DFT results

B2 HfRu (Pm-3m), (110) surface, 11.4 Å film by PBE => DOS near EF (about ±0.2 eV) 0.579 states/eV per atom
CoIrSi4 (P4/mmm), (101) surface, 12.8 Å film by vdW-DF => DOS near EF (about ±0.2 eV) 0.359 states/eV per atom
AuCuSn2 (Imm2), (010) surface, 16.0 Å film by LDA => DOS near EF (about ±0.2 eV) 0.513 states/eV per atom
Fe3Ge2(11-20) surface (No. 187), 5.9 Å film by PBEsol => DOS near EF (about ±0.2 eV) 0.988 states/eV per atom, spin polarization near EF -28.02 %, maximum local spin moment 2.070 Bohr magnetons
Ta2O5, (010) film, about 13 Å thick, with S for the outermost O by PBE (remark: doubtful) => DOS near EF (about ±0.2 eV) 0.283 states/eV per atom
L10 NiFe(101) surface (No. 123), 10.3 Å film by PBE => DOS near EF (about ±0.2 eV) 0.890 states/eV per atom, spin polarization near EF -62.95 %, maximum local spin moment 2.806 Bohr magnetons
PtNiGeSi(100) surface (No. 31), 7.1 Å film by PBE => DOS near EF (about ±0.2 eV) 0.458 states/eV per atom
copper(110) surface, 7.6 Å film by WC (remark: doubtful) => DOS near EF (about ±0.2 eV) 0.391 states/eV per atom
Ni2GeSi(010) surface (No. 11), 10.1 Å film by PBEsol => DOS near EF (about ±0.2 eV) 0.395 states/eV per atom
zirconium diboride, (11-20)-oriented slab, about 9 Å thick, with Hf for the outermost Zr by r²SCAN+rVV10 => DOS near EF (about ±0.2 eV) 0.431 states/eV per atom
GeSb2Se2Te2(10-11) surface (No. 166), 3.5 Å film by LDA => DOS near EF (about ±0.2 eV) 0.459 states/eV per atom
NaCl-type hafnium carbide(110) surface, 8.1 Å film by LDA => DOS near EF (about ±0.2 eV) 0.438 states/eV per atom